Computed values

* Lu2Cu2In (P4/mbm): r2SCAN enthalpy of formation -0.44 eV atom⁻¹
* BaSr7Pb2Te10 (Amm2): HSE06 enthalpy of formation -1.65 eV atom⁻¹
* Ce2Mn3FeGe4 (C222): PBEsol enthalpy of formation -0.45 eV atom⁻¹
* Hf3InP (Cmcm): PBEsol enthalpy of formation -0.63 eV atom⁻¹